According to DFT (PBEsol), the (010) surface of ZrTiMo2C4 [C2/m] (4.6 Å film) has a density of states within about 0.2 eV of the Fermi energy of 0.427 states/eV per atom.

According to r²SCAN+SOC, LaCa4(11-20) surface [R-3m, #166] (7.6 Å thick film) has a density of states within about 0.2 eV of the Fermi energy of 1.228 states/eV per atom.

According to DFT (PBEsol), the (10-10) surface of Sr2NiCu [P63/mmc] (7.2 Å film) (remark: doubtful) has a density of states within about 0.2 eV of the Fermi energy of 0.784 states/eV per atom.

According to DFT (r2SCAN), the (001) surface of Mn2Pt6Ni [Fmmm] (5.8 Å film) (remark: not the ground state) has a density of states within about 0.2 eV of the Fermi energy of 0.914 states/eV per atom, a spin polarisation in the vicinity of the Fermi level of -4.36 % and a maximum spin magnetic moment on a single atom of 4.297 Bohr magnetons.

According to r²SCAN+SOC, RhSc2GeSi [C2/m, #12] has a density of states within about 0.2 eV of the Fermi energy of 0.500 states/eV per atom.

According to r²SCAN+rVV10, GaAg2Ca(100) surface [Pnma, #62] (11.6 Å thick film) (remark: doubtful) has a density of states within about 0.2 eV of the Fermi energy of 0.369 states/eV per atom.

According to hybrid DFT (HSE06), Zn4Pt5Sc [P4/mmm, #123] has a density of states within about 0.2 eV of the Fermi energy of 0.243 states/eV per atom.

At the HSEsol level, Co3V [Pm-3m, #221] shows a density of states within about 0.2 eV of the Fermi energy of 0.306 states/eV per atom and an average Fermi velocity of 4.603 10⁵ m/s.

At the hybrid DFT (HSE06) level, Fe2Ge(001) surface [I4/mmm, #139] (11.6 Å thick film) shows a density of states within about 0.2 eV of the Fermi energy of 0.342 states/eV per atom, a spin polarisation in the vicinity of the Fermi level of -43.34 % and a maximum spin magnetic moment on a single atom of 3.021 Bohr magnetons.

At the r²SCAN+rVV10 level, the (10-10) surface of LaScNiP2 [P63mc] (6.9 Å film) shows a density of states within about 0.2 eV of the Fermi energy of 0.549 states/eV per atom.

At the DFT (r2SCAN) level, NiCoFeMn [I-4m2, #119] shows a density of states within about 0.2 eV of the Fermi energy of 0.957 states/eV per atom, an average Fermi velocity of 2.505 10⁵ m/s, a spin polarisation in the vicinity of the Fermi level of -61.08 % and a maximum spin magnetic moment on a single atom of 3.272 Bohr magnetons.

According to PBEsol+D3(BJ), AlGa2Ca4(10-11) surface [R-3m, #166] (13.1 Å thick film) has a density of states within about 0.2 eV of the Fermi energy of 0.923 states/eV per atom.

According to WC, Ti8Si(100) surface [I4/mmm, #139] (4.3 Å thick film) has a density of states within about 0.2 eV of the Fermi energy of 1.492 states/eV per atom.

According to HISS, GaPd2Y2 [P4/mbm, #127] (remark: doubtful) has a density of states within about 0.2 eV of the Fermi energy of 0.315 states/eV per atom.

According to DFT (PBEsol), RuUB4(010) surface [Cmmm, #65] (14.0 Å thick film) has a density of states within about 0.2 eV of the Fermi energy of 1.012 states/eV per atom.

At the DFT (PBEsol) level, InHfSe2(11-20) surface [R3m, #160] (7.2 Å thick film) shows a density of states within about 0.2 eV of the Fermi energy of 0.494 states/eV per atom.

According to rev-vdW-DF2, GaPt2Mg(10-10) surface [P63/mmc, #194] (11.0 Å thick film) has a density of states within about 0.2 eV of the Fermi energy of 0.408 states/eV per atom.

According to optPBE-vdW, CuAg [P4/nmm, #129] has a density of states within about 0.2 eV of the Fermi energy of 0.290 states/eV per atom.

At the HSE12s level, Ga6YCa2 [P6/mmm, #191] (remark: doubtful) shows a density of states within about 0.2 eV of the Fermi energy of 0.347 states/eV per atom.

According to DFT (r2SCAN), HfNi2Ge2(100) surface [I4/mmm, #139] (7.6 Å thick film) has a density of states within about 0.2 eV of the Fermi energy of 0.847 states/eV per atom.

At the HISS level, the (11-20) surface of Co2PtNiCu4 [P3m1] (3.8 Å film) shows a density of states within about 0.2 eV of the Fermi energy of 0.189 states/eV per atom, a spin polarisation in the vicinity of the Fermi level of -7.65 % and a maximum spin magnetic moment on a single atom of 2.019 Bohr magnetons.

According to SCAN+rVV10, IrTiSr(100) surface [P4/nmm, #129] (10.7 Å thick film) has a density of states within about 0.2 eV of the Fermi energy of 0.990 states/eV per atom.

At the r²SCAN+D3(BJ) level, Al4Pd5Mg(110) surface [P4/mmm, #123] (8.6 Å thick film) shows a density of states within about 0.2 eV of the Fermi energy of 0.382 states/eV per atom.

At the DFT-LDA level, Ni2La3Ge2 [Immm, #71] shows a density of states within about 0.2 eV of the Fermi energy of 0.909 states/eV per atom.